Crystal	Symmetry	System	Theory	Remark	Result
Zn at the Σ7 (111) twist grain boundary in fcc Cu	-	substituting for Cu, 2.58 solute atoms per nm²	PBEsol + Landauer transport	the same calculation in r2SCAN missed its lab check on pure metals' clean boundaries; the solute changed the boundary's structure; may not be converged	change in specific resistance relative to the clean grain boundary -0.001 fΩ m²; ASR (area-specific resistance) 0.105 fΩ m²; average probability of electron reflection 10.5 %; Landauer conductance per unit area 0.9977 ×10¹⁵ S/m²
α-cristobalite SiO₂(101) slab bearing 4.9 single silanols (≡Si-OH) per square nanometer of surface	-	band of the scissor of NH2 bonded to Hf (one mode per cell) at the reacting site after the step O-HfI3* + NH3 → O-HfI2(NH2)* + HI (earlier: HfI4 binds at O-H and loses I as HI), 1.6 nm² per periodic cell	DFT-PBEsol	not checked against measurements; another conformer than in r2SCAN+rVV10; the product may have lower forms; rough, from few k-points	infrared intensity per cell, sum of the two in-plane polarizations 60 km/mol
amorphous indium gallium oxide with an atomic In:Ga ratio of 1:5	-	O atom (of a hydroxyl; neighbours Ga at 1.86 Å (which has 4 O), In at 2.11 Å (6 O); H at 0.986 Å; 0.99 Å from the defect) at interstitial H (charge -1; as a hydroxyl; nearest metals Ga at 2.2 Å, Ga at 2.4 Å, In at 2.7 Å, In at 3.0 Å and Ga at 3.2 Å)	DFT (r2SCAN)	not checked against measurements; a learned potential made the glass; metals trap two of the electrons, and in HSE06 such forms are almost never as stable as charge +1; includes a lasting rearrangement of the glass; without the cell's charged background, about 0.2 eV higher per unit of positive charge; with the core hole its sign may differ	initial-state chemical shift of the O 1s binding energy from its mean in the defect-free film 0.10 eV; initial-state chemical shift of the O 1s XPS binding energy from the same atom's defect-free value -0.47 eV
gallium(III) nitride (GaN)	-	lithium-silicon pair (LiGa–SiGa), charge 0, Cs symmetry, local vibrational mode: the highest of 11, mainly a stretch of N-Si	DFT (r2SCAN)	-	mode frequency (harmonic) 855 1/cm; harmonic wavenumber for ²⁸Si → ³⁰Si isotopic substitution at the Si atom of the defect 849 1/cm; harmonic wavenumber after ¹⁴N → ¹⁵N isotope substitution at an N site 1.73 Å from the defect Si atom 835 1/cm
cubic perovskite STO	-	rhodium on the strontium site (RhSr)	G₀W₀@r2SCAN + r2SCAN relaxation energies	less sure for a partly filled d or f shell; the host's gap is unsure; not converged with the cell's size; not checked against measurements	triple donor level (3+/2+) above Ev 0.54 eV; double donor level (2+/1+) above Ev 0.72 eV
a-InGaZnO (In:Ga:Zn = 2:3:1)	-	O atom (bonded to 1 In and 2 Ga; 2.46 Å from the defect) at an O vacancy with one H 4.2 Å away (charge -1; as H on metal; the missing O was bonded to 2 In and 2 Ga; the metals nearest to the vacant site are In at 1.6 Å, Zn at 1.8 Å, Ga at 1.9 Å, Ga at 3.1 Å and Ga at 3.6 Å)	HSE06 on r2SCAN geometries	such values missed their lab check; a learned potential made the glass; it may ionize in a larger cell; metals trap two of the electrons, and in HSE06 such forms are almost never as stable as charge +1	nuclear quadrupole coupling constant C_Q of ¹⁷O 5.71 MHz
hydroxylated hexagonal La₂O₃(0001) surface at a coverage of 10.0 OH nm⁻²	-	C atom (in CHO2; bonded to H and 2 O) of reacted HCOOH (split into CHO2 (on La) and H (on O)), surface coverage 0.83 nm⁻²	r2SCAN on r2SCAN+rVV10 geometries	one of several forms of this termination; the surface is metastable, as it has a lower form; other products may be lower	Bader effective charge of carbon in the ground state 1.67 e
interstitial hydrogen in amorphous indium tungsten oxide (In:W = 5:1)	-	averaged over sites	HISS + transition-state theory with r2SCAN prefactors	a learned potential made the glass; not checked against measurements	log10 proton-transfer rate constant (s⁻¹) at 100 °C, O–H···O → O···H–O, lowest-barrier hop, q = +1 2.3
adsorbate-free Al(111) surface	-	ordered monolayer of the phosphonic acid C11H25O4P (R-PO(OH)2 → RPO3H* + ½ H2, R = 11-hydroxyundecyl)	optB88-vdW on rev-vdW-DF2 geometries	this kind of calculation missed its lab check	grafting density σ with minimum energy per molecule (σ = 3.63, 4.15 or 4.84) 4.15 molecules/nm²
sapphire (aluminum oxide)	-	gallium-zirconium pair (GaAl–ZrAl), charge +1, atom: O with 2 Al at 1.87 to 1.88 Å, 1 Ga at 2.10 Å and 1 Zr at 2.14 Å, 2.1 Å from the defect	HSE06 ΔSCF on r2SCAN geometries	such values missed their lab check	O 1s XPS chemical shift relative to the defect-free host 0.31 eV
Ru(0001)-(2×2) with 0.25 ML of O in hcp sites	-	C atom (bonded to 3 H and N; C-N 1.47 Å; one of 3 alike) of intact adsorbed SiH2(NMe2)2, surface coverage 0.99 nm⁻²	r2SCAN+rVV10	at best metastable, as a reacted form is lower; a bond of the surface opens	shortest C-H bond distance 1.09 Å; largest bond length d(C–H) 1.10 Å; height above the topmost non-hydrogen atom of the adsorbate-free surface 1.8 Å
a-InGaZnO (In:Ga:Zn = 3:2:1)	-	O atom (bonded to 1 Ga and 2 Zn; 3.75 Å from the defect) at an O vacancy holding two H (charge +2; as one H on metal and a hydroxyl; the missing O was bonded to 3 In and 1 Ga; nearest metals In at 2.1 Å, In at 2.2 Å, Ga at 2.4 Å, In at 2.4 Å and Ga at 3.7 Å)	DFT (r2SCAN)	not checked against measurements; a learned potential made the glass; without the cell's charged background, about 0.2 eV higher per unit of positive charge; with the core hole its sign may differ	initial-state chemical shift of the O 1s binding energy from its mean in the defect-free film -0.22 eV; initial-state chemical shift of the O 1s XPS binding energy from the same atom's defect-free value 0.21 eV
the reaction Ir(MeCp)(chd)* → Ir(MeCp)* + chd* on Ir(211) precovered with 7.7 O per nm²	-	1.82 nm² cell, chd: 1,3-cyclohexadiene	r2SCAN+rVV10//rev-vdW-DF2	the same calculation in rev-vdW-DF2 missed its lab check on clean surfaces' barriers; an adsorbate's ring lies on the surface, and has nearly left its metal; an adsorbed state may be short-lived; the barrier may be far too high, as the path may not begin at the reactant's lowest pose; DFT didn't follow the whole path	ETS − EIS, with the adsorbed reactant as initial state 1.24 eV
β-Si3N4(0001) with 6.0 OH and 6.0 NH per nm²	-	etch step (*N)Si(OH)3 + H2O(g) + H2O(g) → *NH + H2O(g) + Si(OH)4(g) (H2O breaking the last Si-N back bond, with a second H2O as the proton's relay; once the site has reacted with 2 H2O), 1.50 nm² cell	transition-state theory on RPBE//r2SCAN+rVV10	r2SCAN+rVV10 missed its lab check on barriers; a higher saddle may lie on the way; the reference surface relaxed to a lower form; the surface is metastable, as it has a lower form	log₁₀ of the surface reaction rate constant k (s⁻¹) from the adsorbed state at 25 °C -26.3; log₁₀ of the surface reaction rate constant k (s⁻¹) from the adsorbed state at 250 °C -10.6; log₁₀ of the surface reaction rate constant k (s⁻¹) from the adsorbed state at 600 °C -2.3
4H-SiC	P63mc	Be on Si's site next to Ti on Si's site, 4H polytype, charge 0, spin 1, on the hexagonal site of Si and the quasi-cubic site of Si, about Cs symmetry, nucleus: C with 1 Be at 1.79 Å and 3 Si at 1.87 to 1.88 Å, 3.16 Å from the atom with the most spin	r2SCAN on HSE06 geometries	in a test radical the isotropic part was over 25% off the all-electron value	A_iso(¹³C) 8.70 MHz; ¹³C anisotropic hyperfine parameter b (A∥ = a + 2b) 3.25 MHz
Zn-doped AlAs (F-43m, 3.4×10²⁰ cm⁻³, 1.56% of Al sites substituted)	-	neutral dopants in a periodic supercell, undoped r2SCAN lattice parameters, without SOC	TASK on r2SCAN geometries	the same calculation in HSE06 missed its lab check	theoretical bandgap shift upon doping, measured between the host-like band edges -0.057 eV
sulfur outdiffusion at the palladium (111) surface	-	S areal density 1.7 nm⁻², from the energetically preferred site 2.15–4.3 Å below the surface to that in the top 2.15 Å	BEEF-vdW on rescaled rev-vdW-DF2 geometries	not checked against measurements; the saddle leads to a state with a displaced host atom	overall electronic energy barrier (w/o ZPVE) 0.66 eV
Pt(111)-supported Mg2 cluster	-	putative global minimum, unreacted with the surface	RPBE	the same calculation in r2SCAN+rVV10 missed its lab check	island binding energy per atom with respect to well-separated adatoms (> 0 if bound) -0.12 eV; E_(N−1) + E1 − EN (adsorbed clusters and isolated adatom) -0.24 eV; E_form per atom (vs. bulk metal) -1.20 eV; average binding energy per atom of the supported cluster, free-atom reference (positive = bound) 2.54 eV
amorphous In-Ga-Zn oxide (In:Ga:Zn = 10:1:1)	-	O atom (bonded to 2 In and 1 Zn; to 3 In and 1 Zn without the defect; 3.06 Å from the defect) at an O vacancy with one H 2.5 Å away (charge -1; as H on metal; the missing O was bonded to 3 In and 1 Ga; the metals nearest to the vacant site are Ga at 1.6 Å, In at 2.1 Å, In at 2.2 Å, In at 2.4 Å and In at 3.6 Å)	DFT (r2SCAN)	such values missed their lab check; a learned potential made the glass; the structure isn't a minimum in HSE06; metals trap two of the electrons, and in HSE06 such forms are almost never as stable as charge +1	nuclear quadrupole coupling constant C_Q of ¹⁷O 1.44 MHz; asymmetry parameter of the nuclear quadrupole interaction 0.26
a shorted capacitor of polar (Pca21) Hf0.5Zr0.5O2 (001) between Mo(110) electrodes	-	8 cation planes thick, ordered alloy, bcc Mo strained to fit the film, abrupt single-domain model, polarization counted from cubic fluorite, with Pt in place of the metal of the electrode's first plane at its top interface, polarized away from the top interface	r2SCAN+rVV10	not checked against measurements; an electrode reconstructed	out-of-plane polarization change ΔPz from cubic fluorite to the film-center structure at zero field 47.2 μC/cm²; electric displacement D at the film center 45.3 μC/cm²; out-of-plane strain εzz in the middle of the film (vs. bulk at the same in-plane lattice constants) 0.2 %
InGaZnO₄ in the amorphous state	-	O atom (bonded to 3 In; 2.84 Å from the defect) at interstitial H (charge -1; as H on metal; nearest metals In at 1.8 Å, In at 2.2 Å, Zn at 2.4 Å, Ga at 3.1 Å and Ga at 3.3 Å)	DFT (r2SCAN)	such values missed their lab check; a learned potential made the glass; usually not the lowest form at this charge; includes a lasting rearrangement of the glass	nuclear quadrupole coupling constant C_Q of ¹⁷O 4.10 MHz; asymmetry parameter of the nuclear quadrupole interaction 0.35
hafnia (HfO₂)	Pca2₁	nitrogen-silicon pair (NO–SiHf), charge +3, at a 3-fold site of O, C1 symmetry, atom: the defect's Si, with 4 O and 1 N as neighbours	DFT (r2SCAN)	-	ωE (stiffest axis, all other atoms clamped) 632 1/cm; Einstein wavenumber along the intermediate principal axis (all other atoms fixed) 548 1/cm; Einstein wavenumber along the softest principal axis (all other atoms fixed) 471 1/cm
an N dangling bond (backed by two Si and one Ga) with S in place of the N near the interface of Si3N4 on the polar faces of GaN	-	1.3 Å into the amorphous Si3N4 from interface 1, the Ga face, (0001), of GaN against Si3N4	hybrid DFT (HSE06)	one site in one model	net spin moment of the cell at charge 0 0.00 μ_B; nearest-neighbor distance of the S atom, to Si, charge state 0 2.097 Å; q_IAO(S), charge state 0 -0.24 e
boron nitride (BN)	F-43m	carbon-oxygen pair (CN–ON), charge 0, Cs symmetry, atom: the defect's C, with 4 B as neighbours	RPBE at r2SCAN's lattice	-	ωE (stiffest axis, all other atoms clamped) 1041 1/cm
gaseous Co(C12H28NSi2)2 (C12H28NSi2 has SMILES CC(C)(C)C(=C[Si](C)(C)C)[N-][Si](C)(C)C)	-	from the crystal with space group C2/c, 2 formula units per primitive cell	rev-vdW-DF2	-	molecular dipole moment 0.01 D; mean bond length ⟨d(Co–N)⟩ 1.862 Å; mean bond length ⟨d(Co–C)⟩ 2.050 Å
interstitial-type H defect near the boundary of non-crystalline ZrO₂ on non-crystalline Al₂O₃	-	within amorphous Al₂O₃, 1.4 Å off interface 2, attached to 1 O in charge state q = +1, to 1 Zr in charge state q = -1	hybrid DFT (HSE06)	one site in one model; the H stays a proton, with its electrons on the stack's own atoms	net spin moment of the cell at charge 0 1 μ_B; nearest-neighbor distance of the H atom, to O, charge state 0 1.000 Å; q_IAO(H), charge state 0 0.37 e; largest local magnetic moment by Hirshfeld analysis, on Zr, charge state 0 0.42 μ_B
unpassivated Si(100) reconstructed into asymmetric dimers with p(2×2) periodicity	-	band of the Hf-Cl stretch of Cl bonded to Hf (mixed with the motion of the slab's own bonds; the lower in wavenumber of 2 such; 2 modes per cell) at the reacting site before the step HfCl3* → HfCl2* + Cl* (earlier: HfCl4 dissociates at its bond to Cl), 1.2 nm² per periodic cell	r2SCAN+rVV10	less sure, as it couples to atoms that were held	lowest harmonic frequency in the band 326 1/cm; position of the band's highest-lying mode in the harmonic approximation 356 1/cm
zinc blende Si₀.₅Ge₀.₅	F-43m	iridium on the silicon site (IrSi), an ordered alloy, charge 0, spin 1/2, about C3v symmetry, nucleus: Si with 4 Ge at 2.39 to 2.40 Å, 4.03 Å from the atom with the most spin, mean of 3 alike	DD-PBE0 on HSE06 geometries	-	∫(ρ↑ − ρ↓) dV over the atom's Voronoi cell 0.045 electrons
CaMgSi₂O₆ in the amorphous state	-	one triplet O2 molecule, lowest-energy solute site in one amorphous cell, centred 2.75 Å from the nearest atom of the solute-free host, minimum solute–host separation r(O–Mg) = 2.72 Å	PBE0-D3(BJ) on r2SCAN+rVV10 geometries	not checked against measurements; a learned potential made the glass; the search can miss sites where the gas takes an electron or reacts	solution energy E_sol (gas-phase reference, negative = bound) -0.16 eV
Hf₀.₅Zr₀.₅O₂ in the tetragonal P42/nmc structure with Zn replacing 3.12% of the cations, charge-balanced by vacancies on 1.56% of the O sites	-	lattice-matched to the polar phase's (111) plane under +2% biaxial strain, own minimum-energy orientation, cation disorder from a single Zr₁₆Hf₁₅ZnO₆₃ SQS	r2SCAN+rVV10	this method missed its lab check; the tetragonal cell is distorted, and is tetragonal only on average	mean static dielectric constant at fixed strain 35.5; static εzz at fixed strain, z along the film normal and the fourfold axis at about 55° to z 30.3; smallest principal value of εr^S (static) 20.1; intermediate principal static κ at fixed strain 41.7; largest eigenvalue of the static dielectric tensor at fixed strain 44.8
gaseous Nb(O)H2	-	name: dihydridooxoniobium	binary-encounter-Bethe (BEB) theory on G0W0 levels//ωB97X-D3(BJ)	not checked against measurements	total electron ionization cross section at 10 eV 0.144 Å²; total electron ionization cross section at 12 eV 0.529 Å²; total electron ionization cross section at 15 eV 1.79 Å²; total electron ionization cross section at 20 eV 3.70 Å²; total electron ionization cross section at 30 eV 5.90 Å²; total electron ionization cross section at 50 eV 7.48 Å²
R3m-structured InGaZnO₄ with 4.9×10²⁰ Hf atoms per cubic centimeter in place of 4% of its Zn atoms	-	non-SOC calculation, crystal with distinct Ga and Zn layers, ordered array of charge-neutral dopants, undoped lattice constants from r2SCAN	TASK on r2SCAN geometries	not checked against measurements	energy shift of the top of the valence band on doping, with the cores of the host atoms lined up -0.034 eV; valence-band-edge spectral weight after doping 84 %; atom-projected weight of Hf at the valence band edge EV 0.1 %; ΔE_CBM (doped minus undoped, host cores aligned) -0.068 eV; Bloch character retained by the conduction band edge 99 %; Hf character of the CBM 0.4 %